{"compound": "Ir2Ti3Zr3", "space_group": "R32", "method": "DFT-PBEsol", "remark": "doubtful: the cell and its end members may not have kept one structure", "formation energy referenced to the Pm-3n phases of Ti3Ir and Zr3Ir [meV/atom]": 36.96}
{"compound": "ZrTi2Ir", "space_group": "Ama2", "method": "DFT-HSE06", "remark": "doubtful: it includes the strain energy of another functional's geometry", "formation energy referenced to the Pm-3n phases of Ti3Ir and Zr3Ir [meV/atom]": 51.98}